Simulation summary

DFT-r2SCAN gives CoFe3Ta2 (#166) (remark: the magnetic order is undecided) a magnetic moment of 0.00 μB/atom. r2SCAN+rVV10 predicts that In4Mn3Zn2Bi2Te8 (#5) has a magnetic moment of 0.00 μB/atom. DFT-r2SCAN gives CaMn2N2 (P-3m1) a magnetic moment of 0.00 μB/atom. r2SCAN+rVV10 predicts that GaCl2F (#36) has a magnetic moment of 0.00 μB/atom. DFT-r2SCAN predicts that AgLi2F6 (#136) has a magnetic moment of 0.00 μB/atom. r2SCAN+U gives Mn2MoO6 (P2/c) a magnetic moment of 0.00 μB/atom. r2SCAN+rVV10 predicts that MgGe2Se5 (#20) has a magnetic moment of 0.00 μB/atom. r2SCAN+rVV10 predicts that Pd2NpSb (#62) (remark: the magnetic order is undecided) has a magnetic moment of 1.02 μB/atom. HSEsol gives CsLi3TiS4 (P-43m) a magnetic moment of 0.00 μB/atom. DFT-r2SCAN predicts that Au16NaCs15 (#225) has a magnetic moment of 0.00 μB/atom. r2SCAN+rVV10 predicts that Bi2Nb4O13 (C2) has a magnetic moment of 0.00 μB/atom. r2SCAN+rVV10 gives WO7N2 (#4) a magnetic moment of 0.00 μB/atom. DFT-r2SCAN predicts that LuMoGe (I4/mmm) has a magnetic moment of 0.00 μB/atom. DFT-HSE06 gives TiAuO3 (#65) a magnetic moment of 0.00 μB/atom. r2SCAN+rVV10 predicts that V2In2Te5 (#187) (remark: the magnetic order is undecided) has a magnetic moment of 0.47 μB/atom. DFT-r2SCAN predicts that Al3Ir4Fe (#123) has a magnetic moment of 0.54 μB/atom. r2SCAN+U gives InTi2RuO5 (P21/c) a magnetic moment of 0.00 μB/atom. DFT-r2SCAN gives RbAlSe2O8 (#147) a magnetic moment of 0.00 μB/atom. DFT-r2SCAN predicts that Zr2YBaO5N (#1) has a magnetic moment of 0.00 μB/atom. DFT-r2SCAN predicts that NbSc2O5 (#2) has a magnetic moment of 0.00 μB/atom. DFT-r2SCAN gives GeW2O6 (P21/m) a magnetic moment of 0.00 μB/atom. r2SCAN+rVV10 predicts that TiPtYTe5 (#12) (remark: the magnetic order is undecided) has a magnetic moment of 0.00 μB/atom. r2SCAN+rVV10 predicts that Ge3S5 (#12) has a magnetic moment of 0.00 μB/atom. r2SCAN+U+rVV10 predicts that SnO2 (I4/m) has a magnetic moment of 0.00 μB/atom.